Rh₇Fe (I4/mmm, tetragonal) by PBEsol+DMFT → largest paramagnetic-state d-shell local moment at long times 2.245 μ_B, maximum equal-time d-shell moment 2.664 μ_B
Ga₂Ti (Cmmm, orthorhombic) by PBEsol+DMFT → largest paramagnetic-state d-shell local moment at long times 0.090 μ_B, maximum equal-time d-shell moment 1.636 μ_B, ratio of the quasiparticle effective mass to the band mass 1.144